First-principles data

## AgCuAl2Se4 (space group I-4)
vdW-DF2 results
mean atomic volume: 25.7 A^3/atom

## Ga2AlBSb4 (space group P3m1), +1% biaxial strain in the (0001) plane
DFT (r2SCAN) results
relative change in the (0001) interplanar spacing: -0.326 %